DFT results

We ran DFT-r2SCAN on Y3MgRu2 [P4/mmm] and found that its mean atomic volume is 22.6 Å^3/atom.

We ran DFT-r2SCAN on Zr6IrSb2 [P-62m] and found that its incompressibility is 126 GPa.

When NpSi [Pnma] is calculated with DFT-r2SCAN, the heat of formation is -0.62 eV per atom.

We ran DFT-r2SCAN on Zr3Cu2 [P4/mmm] and found that its hyperbolic window width is 0.00 eV and its interband ε_2 averaged over 800–2500 nm is 46.

When Rb3ScU2Se6 [C2/m] is calculated with r2SCAN+rVV10, the local magnetic moment on Sc is 0.11 μ_B and the local magnetic moment on U is 2.64 μ_B.

When CuCr4TiSe8 [F-43m] is calculated with r2SCAN+SOC, the total spin magnetisation (μ₀M_spin) is 0.52 T.

We ran r2SCAN+rVV10 on In9SnTe6 [I4/m] and found that its absorptive part of the interband relative permittivity at 3 eV is 21 and its absorptive part of the interband relative permittivity at 5 eV is 5.3.

We ran DFT-r2SCAN on Ti12RhAl3 [P4/mmm] and found that its shortest Ti–Al bond length is 2.82 angstrom, its shortest Ti–Rh bond length is 2.82 angstrom and its NN Ti–Ti separation is 2.82 angstrom.